| Formula | Case | Theory | Remark | Increase in s-electron count within the atomic sphere relative to the same atom without the defect |
|---|---|---|---|---|
| amorphous Ga-Zn mixed oxide with a molar Ga-to-Zn ratio of 1:2 | Ga atom (with a share of the trapped electrons; neighbours O at 1.82, 1.96 and 1.97 Å; nearest metal Ga at 2.42 Å; 1.64 Å from the defect) at an O vacancy (charge 0; the missing O was bonded to 2 Ga and 2 Zn; nearest metals Ga at 1.6 Å, Ga at 1.7 Å, Zn at 2.6 Å, Zn at 2.8 Å and Zn at 3.3 Å) | DFT (r2SCAN) | a learned potential made the glass; includes a lasting rearrangement of the glass | 0.08 |
| In-Ga-Zn oxide (amorphous, 1:1:4 metal atomic ratio) | Zn atom (with a share of the trapped electrons; neighbours O at 1.92, 1.96 and 1.98 Å; nearest metal Ga at 2.41 Å; 2.19 Å from the defect) at interstitial H (charge -1; as a hydroxyl; nearest metals Zn at 2.2 Å, Zn at 2.4 Å, Zn at 2.4 Å, Ga at 2.6 Å and In at 2.9 Å) | DFT (r2SCAN) | a learned potential made the glass; it may ionize in a larger cell; metals trap two of the electrons, and in HSE06 such forms are almost never as stable as charge +1 | 0.07 |
| reduced-density amorphous InGaZnO4 (ρ = 5.24 g cm⁻³) | Ga atom (with a share of the trapped electrons; neighbours O at 1.81 and 1.94 Å; H at 1.82 Å; nearest metal In at 2.61 Å; 1.72 Å from the defect) at an O vacancy holding one H (charge -1; as H on metal; the missing O was bonded to 2 Ga and 1 Zn; nearest metals Ga at 1.7 Å, Ga at 1.8 Å, Zn at 3.1 Å, Zn at 3.3 Å and In at 3.4 Å) | DFT (r2SCAN) | a learned potential made the glass; metals trap two of the electrons, and in HSE06 such forms are almost never as stable as charge +1 | 0.14 |
| In-Ga-Zn oxide (amorphous, 1:3:2 metal atomic ratio) | Ga atom (with a share of the trapped electrons; neighbours O at 1.92, 1.93 and 1.99 Å; nearest metal Zn at 2.52 Å; 1.44 Å from the defect) at an O vacancy (charge 0; the missing O was bonded to 1 In, 1 Ga and 1 Zn; nearest metals Ga at 1.4 Å, Zn at 1.6 Å, In at 2.4 Å, Ga at 3.1 Å and In at 3.4 Å) | DFT (r2SCAN) | a learned potential made the glass | 0.12 |
| In-Ga-Zn oxide (amorphous, 2:1:1 metal atomic ratio) | Zn atom (with a share of the trapped electrons; neighbours O at 2.00, 2.00 and 2.02 Å; nearest metal In at 2.85 Å; 1.43 Å from the defect) at an O vacancy (charge 0; the missing O was bonded to 2 In, 1 Ga and 1 Zn; nearest metals Zn at 1.4 Å, In at 2.3 Å, In at 2.4 Å, Ga at 2.4 Å and Zn at 3.5 Å) | DFT (r2SCAN) | a learned potential made the glass; it may ionize in a larger cell | 0.10 |
| In-Ga-Zn oxide (amorphous, 2:1:2 metal atomic ratio) | In atom (with a share of the trapped electrons; neighbours O at 2.13, 2.17, 2.24 and 2.41 Å; nearest metal Zn at 2.53 Å; 2.88 Å from the defect) at interstitial H (charge -1; as a hydroxyl; nearest metals Zn at 2.6 Å, In at 2.7 Å, In at 2.7 Å, Zn at 2.9 Å and In at 2.9 Å) | DFT (r2SCAN) | a learned potential made the glass; it may ionize in a larger cell; metals trap two of the electrons, and in HSE06 such forms are almost never as stable as charge +1 | 0.16 |
| In-Ga-Zn oxide (amorphous, 1:2:1 metal atomic ratio) | In atom (with a share of the trapped electrons; neighbours O at 2.23, 2.24 and 2.33 Å; nearest metal Zn at 3.00 Å; 2.3 Å from the defect) at an O vacancy holding one H (charge -1; as H on metal; the missing O was bonded to 3 In and 1 Ga; nearest metals Ga at 2.3 Å, In at 2.3 Å, In at 2.4 Å, In at 2.5 Å and Zn at 3.1 Å) | DFT (r2SCAN) | a learned potential made the glass; it may ionize in a larger cell; metals trap two of the electrons, and in HSE06 such forms are almost never as stable as charge +1; includes a lasting rearrangement of the glass | 0.35 |
| glassy Ga2O3 | Ga atom (with a share of the trapped electrons; neighbours O at 1.90, 1.90 and 1.93 Å; nearest metal Ga at 2.60 Å; 1.36 Å from the defect) at an O vacancy (charge 0; the missing O was bonded to 3 Ga; nearest metals Ga at 1.4 Å, Ga at 1.6 Å, Ga at 2.1 Å, Ga at 3.0 Å and Ga at 3.4 Å) | DFT (r2SCAN) | a learned potential made the glass | 0.10 |
| amorphous In-Zn mixed oxide with a molar In-to-Zn ratio of 1:1 | In atom (with a share of the trapped electrons; neighbours O at 2.18, 2.23, 2.25 and 2.60 Å; nearest metal In at 3.07 Å; 1.58 Å from the defect) at an O vacancy holding one H (charge -1; as H on metal; the missing O was bonded to 2 In and 1 Zn; nearest metals In at 1.6 Å, In at 1.8 Å, Zn at 2.3 Å, In at 3.2 Å and In at 3.3 Å) | DFT (r2SCAN) | a learned potential made the glass; the structure isn't a minimum in HSE06; it may ionize in a larger cell; metals trap two of the electrons, and in HSE06 such forms are almost never as stable as charge +1 | 0.17 |
| In-Ga-Zn oxide (amorphous, 3:1:2 metal atomic ratio) | In atom (with a share of the trapped electrons; neighbours O at 2.07, 2.22 and 2.39 Å; nearest metal Zn at 2.75 Å; 1.7 Å from the defect) at an O vacancy (charge 0; the missing O was bonded to 1 In, 2 Ga and 1 Zn; nearest metals In at 1.7 Å, Ga at 2.0 Å, Zn at 2.1 Å, Ga at 2.2 Å and In at 3.7 Å) | DFT (r2SCAN) | a learned potential made the glass; it may ionize in a larger cell | 0.23 |
| amorphous Ga-Zn oxide (Ga:Zn = 1:5) | Zn atom (with a share of the trapped electrons; neighbours O at 1.95, 2.08 and 2.09 Å; nearest metal Zn at 2.49 Å; 1.3 Å from the defect) at an O vacancy (charge 0; the missing O was bonded to 1 Ga and 3 Zn; nearest metals Zn at 1.3 Å, Zn at 1.6 Å, Zn at 1.8 Å, Ga at 2.3 Å and Zn at 3.3 Å) | DFT (r2SCAN) | a learned potential made the glass | 0.06 |
| In-Ga-Zn oxide (amorphous, 1:3:6 metal atomic ratio) | In atom (with a share of the trapped electrons; neighbours O at 2.18, 2.25, 2.32 and 2.45 Å; nearest metal Zn at 2.91 Å; 2.85 Å from the defect) at an O vacancy holding one H (charge -1; as H on metal; the missing O was bonded to 1 In, 1 Ga and 2 Zn; nearest metals Ga at 1.9 Å, Zn at 2.0 Å, Zn at 2.3 Å, In at 2.9 Å and Zn at 3.5 Å) | DFT (r2SCAN) | a learned potential made the glass; it may ionize in a larger cell; metals trap two of the electrons, and in HSE06 such forms are almost never as stable as charge +1 | 0.26 |
| amorphous In-Ga mixed oxide with a molar In-to-Ga ratio of 1:5 | Ga atom (with a share of the trapped electrons; neighbours O at 1.88, 1.91 and 2.11 Å; nearest metal Ga at 2.44 Å; 1.47 Å from the defect) at an O vacancy (charge 0; the missing O was bonded to 3 Ga; nearest metals Ga at 1.5 Å, Ga at 1.8 Å, Ga at 2.1 Å, Ga at 3.2 Å and Ga at 3.5 Å) | DFT (r2SCAN) | a learned potential made the glass | 0.14 |
| glassy In2O3 | In atom (with a share of the trapped electrons; neighbours O at 2.10, 2.16 and 2.19 Å; nearest metal In at 2.85 Å; 3.41 Å from the defect) at interstitial H (charge -1; as a hydroxyl; nearest metals In at 2.7 Å, In at 2.8 Å, In at 2.9 Å, In at 3.0 Å and In at 3.1 Å) | DFT (r2SCAN) | a learned potential made the glass; it may ionize in a larger cell; metals trap two of the electrons, and in HSE06 such forms are almost never as stable as charge +1 | 0.16 |
| In-Ga-Zn oxide (amorphous, 3:1:1 metal atomic ratio) | In atom (with a share of the trapped electrons; neighbours O at 2.15, 2.19, 2.27 and 2.31 Å; nearest metal In at 2.78 Å; 1.77 Å from the defect) at an O vacancy holding one H (charge -1; as H on metal; the missing O was bonded to 3 In; nearest metals In at 1.8 Å, In at 2.0 Å, In at 2.5 Å, Zn at 2.6 Å and In at 3.6 Å) | DFT (r2SCAN) | a learned potential made the glass; metals trap two of the electrons, and in HSE06 such forms are almost never as stable as charge +1 | 0.12 |
| amorphous In-Ga-Zn oxide (In:Ga:Zn = 2:2:1) | In atom (with a share of the trapped electrons; neighbours O at 2.11, 2.13 and 2.18 Å; nearest metal In at 2.87 Å; 6.32 Å from the defect) at interstitial H (charge -1; as a hydroxyl; nearest metals Ga at 2.6 Å, In at 2.6 Å, Ga at 2.6 Å, In at 2.7 Å and Ga at 3.1 Å) | DFT (r2SCAN) | a learned potential made the glass; it may ionize in a larger cell; metals trap two of the electrons, and in HSE06 such forms are almost never as stable as charge +1 | 0.15 |